{"compound": "GaP (001) (2x4 mixed-dimer reconstruction, otherwise clean)", "system": "reaction C2H5* → C2H5(g) (desorption of a radical) at a surface Ga atom, with a bare neighbouring P atom, 2.36 nm² surface cell", "method": "HSE06-D3(BJ)//r2SCAN+rVV10", "remark": "not checked against measurements", "energy cost of desorption [eV]": 1.21}